We ran PBEsol ΔSCF on r2SCAN+rVV10 geometries on a surface Al atom (bonded to 4 O; 3.0 Å below the adsorbate-free surface's top heavy atom) beside reacted Mo(NtBu)2(NMe2)2 (turned into C12H31MoN4 (with H from the slab, on O)) on a-Al$_2$O$_3$ (7.2 OH/nm²) (surface coverage 0.45 nm⁻²) (remark: its lab check passed, but had no case like this; one small patch, and a learned potential made the glass; the surface is metastable, as it has a lower form; its calibration, in a metal, may not carry over; other products may be lower) and found that its Al 2p3/2 binding energy (referenced to the vacuum level of the adsorbate-free surface, calibrated to one measured line) is 79.12 eV.
When a surface Al atom (bonded to 9 Al, and to F of the adsorbate; 0.2 Å above the adsorbate-free surface's top heavy atom) beside intact adsorbed WF6 on adsorbate-free Al(111) (surface coverage 0.91 nm⁻²) is calculated with PBEsol ΔSCF on r2SCAN+rVV10 geometries (remark: its lab check passed, but had no case like this; partly dissociated, with a bond stretched by over 18%; at best metastable, as a reacted form is lower), the Al 2p3/2 BE (vs. E$_F$, one-point calibration to experiment) is 73.17 eV and the Al 2p3/2 core-level shift with respect to the substrate line is 0.53 eV.
We ran PBEsol ΔSCF on r2SCAN+rVV10 geometries on an Al atom (bonded to 4 Cl) of intact adsorbed Al2Cl6 on adsorbate-free Cu(111) (surface coverage 1.14 nm⁻²) (remark: its lab check passed, but had no case like this; partly dissociated, with a bond stretched by over 18%; its calibration, in a metal, may not carry over; at best metastable, as a reacted form is lower) and found that its Al 2p3/2 BE (vs. E$_F$, one-point calibration to experiment) is 75.02 eV.
When an Al atom (in C3H9AlN; bonded to N, and to O and 2 Ir of the surface) of reacted AlH3(NMe3) (split into C3H11AlN (on Ir and O) and H (on Ir)) on O-covered Ir(111) (0.25 ML, fcc sites, 2×2) (surface coverage 0.98 nm⁻²) is calculated with PBEsol ΔSCF on r2SCAN+rVV10 geometries (remark: its lab check passed, but had no case like this; its calibration, in a metal, may not carry over; other products may be lower), the Al 2p3/2 BE (vs. E$_F$, one-point calibration to experiment) is 73.00 eV.
When an Al atom (in CH4Al; bonded to H and C, and to 2 O of the surface) of the adsorbed product of the step O-AlMe(OiPr)* → O-AlHMe* + Me2C=O (earlier: AlMe2(OiPr) monomer binds at O-H and loses Me as CH4) on α-cristobalite SiO2(101) with 4.9 single silanols per nm² (coverage 0.61 per nm²) is calculated with r2SCAN ΔSCF on r2SCAN+rVV10 geometries (remark: its lab check passed, but had no case like this; its calibration, in a metal, may not carry over; the product may have lower forms), the Al 2p3/2 binding energy (referenced to the vacuum level of the adsorbate-free surface, calibrated to one measured line) is 79.33 eV.
We ran HSE06 ΔSCF on r2SCAN+rVV10 geometries on a surface Al atom (bonded to 3 N, and to Cl of the adsorbate; 0.1 Å above the adsorbate-free surface's top heavy atom) beside reacted Cl2 (split into Cl (on Al) and Cl (on N)) on bare AlN (10$\bar{1}$0) substrate (surface coverage 1.08 nm⁻²) (remark: its lab check passed, but had no case like this; its calibration, in a metal, may not carry over; other products may be lower) and found that its Al 2p3/2 binding energy (referenced to the vacuum level of the adsorbate-free surface, calibrated to one measured line) is 78.52 eV.
We ran HSE06 ΔSCF on r2SCAN+rVV10 geometries on an Al atom (in C2H6Al; bonded to 2 C, and to 2 O of the surface) of the adsorbed product of the step O-H* + AlMe3 → O-AlMe2* + CH4 on GaAs(110) fully covered with Ga-OH and As-H groups (one OH per top Ga, one H per top As) (surface coverage 0.74 nm⁻²) (remark: its lab check passed, but had no case like this; the surface is metastable, as it has a lower form; its calibration, in a metal, may not carry over; the product may have lower forms) and found that its Al 2p3/2 binding energy (referenced to the vacuum level of the adsorbate-free surface, calibrated to one measured line) is 77.08 eV.
When an Al atom (in AlCl2; bonded to 2 Cl, and to 3 O of the surface) of the adsorbed product of the step O-H* + AlCl3 → O-AlCl2* + HCl on hydroxylated monoclinic ZrO$_2$(001) surface (7.5 bridging OH/nm²) (surface coverage 0.93 nm⁻²) is calculated with r2SCAN ΔSCF on r2SCAN+rVV10 geometries (remark: its lab check passed, but had no case like this; its calibration, in a metal, may not carry over; the product may have lower forms), the Al 2p3/2 binding energy (referenced to the vacuum level of the adsorbate-free surface, calibrated to one measured line) is 79.18 eV.
We ran PBEsol ΔSCF on r2SCAN+rVV10 geometries on an Al atom (bonded to 9 Pt of the surface) of the adsorbed product of the step AlMe2* → AlMe* + Me* (earlier: AlMe3 monomer dissociates at its bond to Me) on adsorbate-free Pt(111) (surface coverage 0.94 nm⁻²) (remark: its lab check passed, but had no case like this; one Me had left the Al atom beforehand, which the equation doesn't show; the program warned about the relaxation's electronic state; its calibration, in a metal, may not carry over; the product may have lower forms) and found that its Al 2p3/2 BE (vs. E$_F$, one-point calibration to experiment) is 72.76 eV.